Calculated properties

Q: What does DFT-PBEsol give for antimony replacing germanium in Mn3GeC (R-3m) (sublattice concentration 1/7)?
A: The substitution energy E_sub is 0.54 eV.